Computed values

## bismuth nitride (No. 225)
r2SCAN results
net moment: 0.00 μB per atom

## K2SrTa2O7 (No. 139)
r2SCAN results
net moment: 0.00 μB per atom

## YCuSi (No. 187)
r2SCAN results
net moment: 0.00 μB per atom

## SrPH (R3m)
r2SCAN results
net moment: 0.00 μB per atom

## KTiO(BO3) (No. 143)
r2SCAN results
net moment: 0.00 μB per atom

## TlZnS2 (No. 164)
r²SCAN+rVV10 results
net moment: 0.00 μB per atom

## TlAuTe (No. 194)
r²SCAN+rVV10 results
net moment: 0.00 μB per atom

## Li2MgGeS4 (No. 31)
r2SCAN results
net moment: 0.00 μB per atom

## Cs2BrClF2 (No. 166)
r2SCAN results
net moment: 0.00 μB per atom

## Tc2BeB (No. 38)
PBE results
net moment: 0.00 μB per atom

## PtSiS (No. 31)
r2SCAN results
net moment: 0.00 μB per atom

## Sc3AsSe2I2 (No. 71)
HSE06+D3 results
net moment: 0.00 μB per atom

## Be2Al2S5 (C2)
r2SCAN results
net moment: 0.00 μB per atom

## Mo2Al3B10 (No. 191)
PBEsol results
net moment: 0.00 μB per atom

## SrAlHO2 (No. 46)
r2SCAN results
net moment: 0.00 μB per atom

## Ta2Nb (Cmme)
r2SCAN results
net moment: 0.00 μB per atom

## Ac2PtTl4In4 (No. 123)
r2SCAN results
net moment: 0.00 μB per atom

## Na2F (R-3m)
r²SCAN+rVV10 results
net moment: 0.00 μB per atom

## Na2BaSiO4 (No. 121)
PBEsol results
net moment: 0.00 μB per atom

## RbTlBr4 (I41/a)
r2SCAN results
net moment: 0.00 μB per atom

## KGeAs (No. 156)
r²SCAN+rVV10 results
net moment: 0.00 μB per atom

## NaIrS2 (No. 164)
r²SCAN+rVV10 results
net moment: 0.00 μB per atom

## Li9Nb3Cd2 (P4/mmm)
PBEsol results
net moment: 0.00 μB per atom

## strontium subnitride (No. 166)
rev-vdW-DF2 results
net moment: 0.00 μB per atom

## CaB2C2 (No. 60)
r2SCAN results
net moment: 0.00 μB per atom

## BaIrF (R-3m)
r²SCAN+rVV10 results
remark: the magnetic order is undecided
net moment: 0.14 μB per atom

## YBiTe8 (No. 99)
rev-vdW-DF2 results
net moment: 0.00 μB per atom

## Sr2NCl (R-3m)
r2SCAN results
net moment: 0.00 μB per atom

## Ba2TaN3 (No. 15)
r²SCAN+rVV10 results
net moment: 0.00 μB per atom

## RbCd2 (No. 74)
r2SCAN results
net moment: 0.00 μB per atom

## BaNb3O7 (No. 119)
r2SCAN results
net moment: 0.00 μB per atom

## NaSnAsTe (P3m1)
r2SCAN results
net moment: 0.00 μB per atom